{"compound": "interstitial O atom near the interface of a Si2N2O layer on Si(001)", "system": "0.3 Å into the Si from interface 2, bonded to 2 Si at charge 0, bonded to 2 Si at charge -2", "method": "TASK", "remark": "one site in one model; a metastable level in HSE06; its rebonding leaves an atom further out short of a bond; the defect moves or rebonds away from this site; the same calculation in HSE06 missed its lab check", "(-1/-2) charge transition level above the Si VBM [eV]": 0.22}
{"compound": "a Si vacancy near the interface of HfO2/SiO2 on Si(001)", "system": "4.4 Å into the Si from interface 1, the upper (001) face of Si against SiO2, at a site bonded to 4 Si", "method": "DFT (r2SCAN)", "remark": "one site in one model; a metastable level in HSE06; a nearby site is lower; a lower state of another sort isn't counted; a broken-symmetry spin state; the same calculation in HSE06 missed its lab check", "(+1/0) charge transition level above the Si VBM [eV]": 0.14}
{"compound": "interstitial O atom near the interface of an Al2O3 layer on Si(001)", "system": "1.9 Å into the Si from interface 2, the lower (001) face of Si against Al2O3, bonded to 2 Si at charge 0, bonded to 2 Si at charge -2", "method": "hybrid DFT (HSE06)", "remark": "one site in one model; includes a wider rearrangement of the stack; its rebonding leaves an atom further out short of a bond; not converged with the cell's size; its depth differs with its charge; this method missed its lab check", "(0/-2) charge transition level above the Si VBM [eV]": 1.13, "(0/-2) charge transition level below the CBM of Si [eV]": -0.01, "(0/-2) charge transition level above the VBM of amorphous Al2O3 [eV]": 4.56, "(0/-2) charge transition level below the CBM of amorphous Al2O3 [eV]": 0.88}
{"compound": "Si dangling-bond site (backing atoms Si, Si, O) with incorporated sulfur in the vicinity of the interface of HfO2 with (001)-oriented Si", "system": "0.5 Å into the Si from interface 1, the upper (001) face of Si against HfO2", "method": "DFT (r2SCAN)", "remark": "one site in one model; a metastable level in HSE06; a lower structure may be missing; the passivant also bonds to other atoms; the defect moves or rebonds away from this site; the same calculation in HSE06 missed its lab check", "(+1/0) charge transition level above the Si VBM [eV]": 0.09}